Cs3KCl4 [Im-3m] by DFT (LDA) (remark: doubtful: the cell and its end members may not have kept one structure) → energy of mixing from CsCl and KCl in the Pm-3m structure 26.62 meV/atom